Computed values

* a-In-Ga-O (cation ratio In:Ga = 3:1), In atom (bonded to 5 O; to 4 O without the defect; 2.99 Å from the defect) at interstitial H (charge -1; as a hydroxyl; nearest metals In at 2.6 Å, In at 2.6 Å, In at 3.0 Å, In at 3.0 Å and Ga at 3.2 Å): HSE06 on r2SCAN geometries (remark: such values missed their lab check, which had only other elements; a learned potential made the glass; it may ionize in a larger cell; metals trap two of the electrons, and in HSE06 such forms are almost never as stable as charge +1; includes a lasting rearrangement of the glass) ¹¹⁵In nuclear quadrupole coupling constant (C_Q) 323 MHz
* HfZrO4 in Pc, F on O's site next to F on O's site, polar orthorhombic phase, Hf and Zr in alternate (001) planes, charge +1, spin 1/2, on the O site with 1 Hf and 2 Zr at a mean 2.11 Å and the O site with 2 Hf and 1 Zr at a mean 2.11 Å, about C1 symmetry, nucleus: Zr with 7 O at 2.06 to 2.26 Å, 3.42 Å from the atom with the most spin: PBEsol on HSE06 geometries (remark: hardly checked against measurements for such a metal; this charge is never the stable one; much of the isotropic part may be the PAW potential's error; the isotropic part is numerically unsure by about 3 MHz; the orbital term is left out, and may be large; the isotropic part lacks core polarization) isotropic hyperfine parameter a for zirconium-91 -16.3 MHz
* gaseous GaH2(NiPr2), name: (diisopropylamido)dihydridogallium: binary-encounter-Bethe (BEB) theory on G0W0 levels//ωB97X-D3(BJ) (remark: not checked against measurements) total electron-impact ionization cross section Q_ion(70 eV) 23.9 Å², total electron-impact ionization cross section Q_ion(100 eV) 23.3 Å², total electron-impact ionization cross section Q_ion(200 eV) 18.6 Å², total electron-impact ionization cross section Q_ion(500 eV) 11.1 Å², total electron-impact ionization cross section Q_ion(1000 eV) 6.81 Å²
* bare aluminum (111) substrate, band of the bend of CH bonded to two C (mixed with the bend of CH bonded to two C and Ru; bend of CH bonded to Al and two C; the 2nd highest in wavenumber of 6 such; one mode per cell) at the reacting site after the step RuCp2 → Ru(C5H5)* + C5H5*, 1.1 nm² surface cell: DFT-PBEsol (remark: not checked against measurements; the product may have lower forms) IR intensity per cell with the field normal to the surface 0.0 km/mol
* O-covered 4H-SiC(11-20) (bare starting surface, 0.9 O nm⁻²), 1.07 nm² supercell: r2SCAN+rVV10 (remark: a rebuilt layer, which a real surface needn't reach; from a provisional projection; this coverage is unstable against its neighbours, or a lower structure was missed) ⟨ICOHP⟩ of intact Si–C back bonds, before modification, surface Si sites taking up 1 added O -7.78 eV, average Si-C back-bond ICOHP after surface modification (unbroken bonds, surface Si with 1 added O) -7.32 eV
* wurtzite AlN in P6_3mc, hexagonal, boron–silicon complex (B_Al–Si_Al), charge 0, spin 1/2, about C1 symmetry, nucleus: Al with 4 N at 1.89 to 1.94 Å, 3.09 Å from the atom with the most spin: DD-PBE0 on HSE06 geometries ²⁷Al quadrupolar coupling constant -2.56 MHz, spin-up minus spin-down electron count in the atom's Voronoi cell 0.017 electrons
* zincblende GaP in F-43m, cubic, magnesium–vacancy complex (Mg_Ga–V_P), charge -3, spin 1/2, about Cs symmetry, nucleus: P with 4 Ga at 2.36 to 2.38 Å, 6.27 Å from the atom with the most spin, mean of 2 alike: r2SCAN on HSE06 geometries spin-up minus spin-down electron count in the atom's Voronoi cell 0.021 electrons
* GaSb in F-43m, cubic, sheared along [11-2] on (111), cell otherwise free to relax: DFT-r2SCAN true shear stress τ at γ = 21% 3.85 GPa, true shear stress τ at γ = 24.5% 4.01 GPa, true shear stress τ at γ = 28% 4.08 GPa, true shear stress τ at γ = 31.5% 4.07 GPa, true shear stress τ at γ = 35% 3.99 GPa
* clean AlAs(001)-c(4×4)β surface, reaction Si2H6(g) → SiH3* + SiH3* (dissociative adsorption) at the two atoms of one dimer (bare As and bare As), middle dimer in the block, 1.28 nm² in-plane cell: rev-vdW-DF2//r2SCAN+rVV10 (remark: r2SCAN+rVV10 missed its lab check on barriers) energy barrier relative to the adsorbed reactants 1.69 eV, transition-state energy relative to the separated reactants 1.34 eV, overall Ea (max. rise from any state to a later state) 1.69 eV
* reactant-side complex (gas-phase protolysis, Mo(OH)2Cl2 + H2O → Mo(OH)3Cl + HCl), on the triplet surface: ωB97X-D3(BJ) Mo–Cl distance (bond broken in the reaction) 2.29 Å, molybdenum-chlorine bond order from Mayer analysis for the bond that the reaction breaks 0.94, H–O distance (bond broken in the reaction) 0.97 Å, hydrogen-oxygen bond order from Mayer analysis for the bond that the reaction breaks 0.95, r(Mo–O) for the bond made in the reaction 2.25 Å, MBO of the Mo–O bond that forms in the reaction 0.34
* the first intermediate in the aqueous cleavage of the Si-N bond of Si(NHSiH3)F2-NHSiH3 (a cluster model of silicon nitride) by HF with HCl, 3 further explicit waters, etchant at 1 mol/L, its parts already together, associative path; at this point: adduct: B3LYP-D4/C-PCM silicon–nitrogen separation along the bond to the leaving group 1.858 Å
* Pb on Te's site in free-standing monolayer 2H-MoTe2: r2SCAN+rVV10+SOC (remark: such values missed their lab check) ε(-/2-) − Ev 1.41 eV, Ec − ε(-/2-) -0.37 eV, Fermi-level position of the -1/-2 charge-state transition, with the vacuum level as zero -3.54 eV
* [Ge(C6H5O)(OH)5]2− in water, octahedral, singlet, ligand bound by 1 phenolic O; ligand, in any protonation state: phenolate: B3LYP-D4/C-PCM with no outer waters largest harmonic vibrational wave number ν̃ 3822 1/cm
* ZnInGaO4 in R3m, rhombohedral, lanthanum at the gallium position (La_Ga), ordered cell, neutral defect: PBEsol (partly with r2SCAN force constants) + T-matrix (remark: not checked against measurements; the real, disordered material conducts heat much less well) lowest resonance frequency of phonon scattering from scattering phase shifts, sharp and broad resonances alike 1.9 THz
* the aqueous cleavage of the Si-O bond of SiF3-OSi(OH)3 (a cluster model of SiO2) by H3PO4, 1 further explicit water, etchant at 1 mol/L, associative path: ωB97M-V/C-PCM//B3LYP-D4 (remark: this method missed its lab check; in ωB97M-V/SMD it lies below a neighboring minimum, so is no barrier from that side) free energy of the third activated complex (H transfer) relative to the sum of the individual reactant free energies at 25 °C 28.2 kJ mol⁻¹
* MoP in P-6m2, interstitial Fe: optB86b-vdW on r2SCAN geometries magnetic moment on the Fe atom 0 Bohr magnetons
* SiHCl2 adsorbed on a silicon-terminated TaSi2(10-12) slab precovered with 9.2 chlorine atoms per nm², supercell area of 1.53 nm²: optB88-vdW//rev-vdW-DF2 (remark: the same calculation in rev-vdW-DF2 missed its lab check on clean surfaces; the surface itself rearranges; the layer rearranges into a higher form than its reference, and a lower one may exist; an adsorbed state may be short-lived; the layer has a lower arrangement that the search missed; may include a further rebuilding of the surface; the layer is metastable) formation energy relative to HCl(g), SiH4(g) and H2(g) -1.04 eV, adsorption energy difference from the bare surface (positive if weaker) 1.44 eV
* the reaction IrCp(CO)2(g) + 9/5 N2H4(g) → Ir(s) + 18/5 HCN(g) + 2 CO(g) + 3/2 H2(g) + 7/5 CH4(g): r2SCAN+rVV10//rev-vdW-DF2 (remark: this method missed its lab check, putting depositions too far uphill) electronic energy change of the reaction, ΔE 3.74 eV, ΔG at 200 °C with each gas at 1 bar -1.06 eV, ΔG at 300 °C with each gas at 1 bar -1.89 eV, ΔG at 400 °C with each gas at 1 bar -2.72 eV
* rock-salt GaN doped with 16.7 at.% Cr (cation basis), fully relaxed, single Ga40Cr8N48 SQS: DFT-PBEsol (remark: the same calculation in r2SCAN+rVV10 missed its lab check; an electronic state is unsure) energy difference from the wurtzite phase, E − E_wurtzite 532.3 meV per formula unit
* amorphous In-Ga-Zn oxide (In:Ga:Zn = 1:1:2), O atom (bonded to 3 In and 1 Zn; 3.48 Å from the defect) at an O vacancy holding one H (charge -1; as H on metal; the missing O was bonded to 1 In, 1 Ga and 2 Zn; nearest metals In at 2.0 Å, Zn at 2.0 Å, Zn at 2.1 Å, Ga at 2.2 Å and Zn at 3.4 Å): DFT-r2SCAN (remark: such values missed their lab check; a learned potential made the glass; metals trap two of the electrons, and in HSE06 such forms are almost never as stable as charge +1) ¹⁷O C_Q 1.21 MHz, quadrupolar asymmetry 0.39
* hydroxylated anatase TiO2(001), with 4.7 terminal OH per nm², C atom (bonded to 3 H and Si; one of 3 alike) of intact adsorbed trimethyl(pyrrolidino)silane, coverage 0.78 per nm²: HSE06 ΔSCF on r2SCAN+rVV10 geometries (remark: not checked against measurements; the real surface's full reconstruction is left out; at best metastable, as a reacted form is lower) core-level C 1s binding-energy shift (relative to C bonded to 3 H and Si in gaseous SiMe3(NC4H8)) -0.17 eV
* polar orthorhombic (Pca21) HfO2 with Sr on 6.25% of the cation sites and W on 6.25% of the cation sites, stress-free, one quasi-random Hf28Sr2W2O64 cell: DFT-HSE06 (remark: not checked against measurements) a-axis lattice parameter 5.271 Å, lattice constant b 5.066 Å, lattice parameter c 5.093 Å
* TiN(100) with each replaced N exchanged for 2 O, 11.2 per nm², starting from the bare surface, recoil ejection of O from the surface, O atom 0.08 Å below the topmost atom, with 2 O-Ti bonds to the surface, recoil along the outward surface normal, 0.71 nm² cell, 0 K: r2SCAN+rVV10 on r2SCAN geometries (remark: not checked against measurements) energy to remove a neutral O atom to infinity without relaxation 9.27 eV
* amorphous SiO2 with 4.1 OH groups/nm², Si atom (in a molecule with no bond to the surface; bonded to 2 C and 2 Cl) of intact adsorbed SiMe2Cl2, θ = 0.69 nm⁻²: r2SCAN+rVV10 (remark: one small patch, and a learned potential made the glass; the surface is metastable, as it has a lower form) length of the Si–C bond 1.84 Å, length of the shortest silicon–chlorine bond 2.07 Å, Si-Cl bond length (max) 2.09 Å, height above the topmost non-hydrogen atom of the adsorbate-free surface 0.1 Å